DFT results

Q: What does DFT (PBEsol) give for a 2D form of ordered PbS$_{0.5}$Se$_{0.5}$ (+1.6% in-plane biaxial strain)?
A: The ΔE vs. the undeformed cell is 4.548 meV/atom and the avg. in-plane σ$_{2D}$ (tension > 0) is 1.015 N/m.